Simulation summary

At the DFT-HSE06 level, a substitutional gold impurity at the molybdenum site (site 1 of 2) in beta-magnesium molybdate in C2/m, #12 (substitution level 1/4) shows a cell parameter a of 10.87 Å, a lattice parameter b of 8.615 Å, a lattice constant c of 7.011 Å, an average distance from the dopant site to its 4 nearest neighbors of 1.912 Å and a relative change in mean atomic volume of -2.001 %. At the DFT-PBEsol level, beta-chromium heminitride in P3̄1m, #162 shows a cell parameter a of 4.718 Å and a lattice constant c of 4.360 Å. In experiments on it, a = 4.81 Å (hexagonal). According to DFT-r2SCAN, a substitutional zinc impurity at the silicon site (site 4 of 4) in NbW₃Si₈ in P4/mmm, #123 (substitution level 1/32) has a cell parameter a of 3.218 Å, a lattice constant c of 15.91 Å, an average distance from the dopant site to its 10 nearest neighbors of 2.679 Å and a relative change in mean atomic volume of 0.332 %. At the DFT-HSE06 level, B substituting for Si in Zn3Si3WO12 in R3 (1 in 6) shows a cell parameter a of 10.96 Å, a lattice constant c of 7.393 Å, an average distance from the dopant site to its 4 nearest neighbors of 1.484 Å and a relative change in mean atomic volume of -1.110 %. According to DFT-r2SCAN, a substitutional gallium impurity at the indium site (site 4 of 6) in In₃PAs₂ in Pm, #6 (substitution level 1/12) has a cell parameter a of 7.354 Å, a lattice parameter b of 4.247 Å, a lattice constant c of 10.39 Å, an average distance from the dopant site to its 4 nearest neighbors of 2.481 Å and a relative change in mean atomic volume of -1.787 %. At the DFT-r2SCAN level, Rh substituting for Co in AuCoS2 in P63/mmc (1 in 8) shows a cell parameter a of 3.382 Å, a lattice constant c of 13.84 Å, an average distance from the dopant site to its 6 nearest neighbors of 2.330 Å and a relative change in mean atomic volume of 1.705 %. According to DFT-r2SCAN, a substitutional bismuth impurity at the iron site in Ba₂FeWO₆ double perovskite in Fm3̄m, #225 (substitution level 1/4) has a cell parameter a of 8.258 Å, an average distance from the dopant site to its 6 nearest neighbors of 2.227 Å and a relative change in mean atomic volume of 6.231 %. According to DFT-r2SCAN, a substitutional lithium impurity at the gold site in LaAuCuGa₂ in Cmme, #67 (substitution level 1/6) has a cell parameter a of 6.142 Å, a lattice parameter b of 6.197 Å, a lattice constant c of 10.21 Å, an average distance from the dopant site to its 4 nearest neighbors of 2.657 Å and a relative change in mean atomic volume of -0.253 %. According to DFT-r2SCAN, Co₂Al₂Si in P3̄m1, #164 has a cell parameter a of 3.862 Å and a lattice constant c of 4.904 Å. At the DFT-r2SCAN level, a substitutional magnesium impurity at the gallium site in ordered In₀.₇₅Ga₀.₂₅Sb in P4̄m2, #115 (substitution level 1/4) shows a cell parameter a of 4.600 Å, a lattice constant c of 12.80 Å, an average distance from the dopant site to its 4 nearest neighbors of 2.797 Å and a relative change in mean atomic volume of 0.323 %. At the DFT-r2SCAN level, dichromium carbide in I4/mcm, #140 shows a cell parameter a of 4.849 Å, a lattice constant c of 4.529 Å, a mass per unit volume of 7.234 g/cm³, an avg. NN distance r_NN of 2.121 Å and a mean interatomic distance between chromium and its 4 nearest neighbouring atoms of 2.121 Å. According to DFT-r2SCAN, a substitutional gold impurity at the copper site (site 3 of 3) in ScHf₂Cu₉ in C2/m, #12 (substitution level 1/27) has a cell parameter a of 8.607 Å, a lattice parameter b of 4.900 Å, a lattice constant c of 8.602 Å, an average distance from the dopant site to its 7 nearest neighbors of 2.568 Å and a relative change in mean atomic volume of 1.396 %.